r2SCAN run on La5Al2 (Ibam) finished: width of the energy range where the principal components of Re ε differ in sign = 0.00 eV, interband ε2 averaged over 800–2500 nm = 49